Calculated properties

With HISS, we obtain for Na2HgSiS4 (space group I-42m) an electron band mass of 0.27 m₀.

Calculations on Ba4Sb3AsO14 (space group No. 12) with GGA-PBEsol yield an electron band mass of 0.32 m₀.